First-principles data

ScAgIn in No. 194
functional: r²SCAN
elastic stiffness C11: 165 GPa
elastic stiffness C12: 66.7 GPa
elastic stiffness C13: 46.4 GPa
elastic stiffness C33: 109 GPa
elastic stiffness C44: 33.5 GPa

RbPbCo2Br8 in R-3
functional: r2SCAN+U+rVV10
D(E_F) with spin-orbit interaction: 0.64 per eV per atom

KNpPuCl6 in No. 163
functional: r2SCAN+rVV10
average volume per atom: 32.3 Å^3/atom

MgZr3P4 in No. 13
functional: r²SCAN
Zr 4d PDOS per atom integrated over occupied states: 3.0
P 3p PDOS per atom integrated over occupied states: 4.1
occupied P 3p band centre relative to E_F: -3.57 eV

SrAg2(CO3)2 in No. 147
functional: r2SCAN+rVV10
mean Bader effective charge Q_B of Ag: 0.68 e
mean Bader effective charge Q_B of Sr: 1.68 e
mean Bader effective charge Q_B of C: 2.33 e
mean Bader effective charge Q_B of O: -1.29 e

Cs2MoBr4Cl2 in C2/m
functional: r2SCAN+U+rVV10
mean Mo spin magnetic moment including the spin polarization it induces: 2 μB

PdCu4Zn in No. 12
functional: r²SCAN
ε_2^inter(0.5 eV): 60
ε_2^inter(0.75 eV): 37
ε_2^inter(1 eV): 27
ε_2^inter(1.25 eV): 22
ε_2^inter(1.5 eV): 11
ε_2^inter(2 eV): 10

Na3Tb2DyS6 in C2/m
functional: r²SCAN
remark: 4f levels left out
calculated energy band gap: 2.64 eV

dehydroxylated pyrophyllite (Al2Si4O11)
functional: HSE06
calculated energy band gap: 6.12 eV

Sc3Pd in Immm
functional: r²SCAN
main component V_zz of the EFG tensor at Pd: -10.6 ×10²¹ V/m²
electric field gradient asymmetry η at the palladium nucleus: 0.03
absolute value of eQV_zz/h at the palladium nucleus: 169 MHz
highest pure quadrupole resonance frequency of palladium: 50.6 MHz

NbPt2Be in No. 123
functional: r²SCAN
ρλ along the worst axis: 16.9 ×10⁻¹⁶ Ω m²

Ca2Au4InSi3 in No. 115
functional: r²SCAN
D(E_F) with spin-orbit interaction: 0.34 per eV per atom

ZnNiCr4S8 in F-43m
functional: r²SCAN
remark: elastically unstable
mass density: 3.99 g/cc

Ti4MnRh in No. 123
functional: r²SCAN
N_3d(E_F) of Ti in states/(eV·Ti atom): 0.89
N_3d(E_F) of Mn in states/(eV·Mn atom): 1.13
N_4d(E_F) of Rh in states/(eV·Rh atom): 0.27

Rb4SnS4 in No. 218
functional: r2SCAN+rVV10
B_0: 23 GPa

NbRh5 in No. 65
functional: r²SCAN
⟨V_Bader⟩(Nb): 11.6 Å3
⟨V_Bader⟩(Rh): 14.8 Å3

RbNa2PmI6 in No. 146
functional: r2SCAN+rVV10
average volume per atom: 42.1 Å^3/atom

Li2NiPdCd2In2 in No. 115
functional: r²SCAN
reflectance trough wavelength: 480 nm
reflectivity at the bottom of the spectral dip: 48 %

ZrTi2Si in No. 63
functional: r²SCAN
⟨V_Bader⟩(Zr): 17.9 Å3
⟨V_Bader⟩(Ti): 14.6 Å3
⟨V_Bader⟩(Si): 23.8 Å3

La2Mg3Zn3Ge3 in No. 189
functional: r²SCAN
⟨V_Bader⟩(La): 23.8 Å3
⟨V_Bader⟩(Mg): 6.8 Å3
⟨V_Bader⟩(Zn): 22.2 Å3
⟨V_Bader⟩(Ge): 31.2 Å3

Li2CaH4 in No. 141
functional: HSE06
calculated energy band gap: 3.16 eV

TaCoGe in F-43m
functional: r²SCAN
n-type DOS effective mass: 3.2 m_e
N_c at 300 K: 1.4e+20 per cm³
spacing of the two lowest CBs: 0.34 eV
m_h*: 1.2 m_e
effective hole mass for density of states calculations: 5.2 m_e
valence band effective density of states N_v at 300 K: 3e+20 per cm³

La8PTe4S3 in No. 166
functional: r2SCAN+rVV10
spectral extent of optical hyperbolicity: 0.23 eV
average interband ε₂ between 800 and 2500 nm: 29

YIr3P2 in C2/m
functional: r²SCAN
ε_2^inter(3 eV): 16
ε_2^inter(5 eV): 11

Cr3(PO4)2 in P-1
functional: r2SCAN+U
elastic stiffness C45: -7.6 GPa
elastic stiffness C46: 8.9 GPa
elastic stiffness C56: -17.0 GPa

NaSrI3 in No. 174
functional: HSE06
calculated E_g^dir: 4.76 eV
calculated band gap including spin-orbit coupling: 4.15 eV
calculated minimum direct band gap with spin-orbit coupling: 4.43 eV

RbCrCl3 in No. 15
functional: r2SCAN+U+rVV10
n-type DOS effective mass: 8.4 m_e
N_c at 300 K: 6.1e+20 per cm³
ΔE to next CB (same spin): 0.00 eV
energy of the opposite-spin conduction band minimum above the CBM: 0.02 eV
m_h*: 12 m_e
effective hole mass for density of states calculations: 7.6 m_e

Ba2Ir2Ge2B in No. 12
functional: r²SCAN
B_0: 62 GPa

KPd2Sb2 in No. 12
functional: r2SCAN+rVV10
spectral extent of optical hyperbolicity: 0.00 eV
average interband ε₂ between 800 and 2500 nm: 18

Y3Mg3Pd2Ga in No. 189
functional: r²SCAN
Re ε_r at 633 nm wavelength: -6.0
ε_2 at 633 nm: 21

Hf3Ni2Zn9 in Immm
functional: r²SCAN
450 nm reflectance: 47 %
550 nm reflectance: 49 %
633 nm reflectance: 57 %
650 nm reflectance: 57 %

LaMoO4 in P4/nbm
functional: r2SCAN+U
m_e* in the ab plane: 1.2 m_e
electron effective mass along c: 1.2 m_e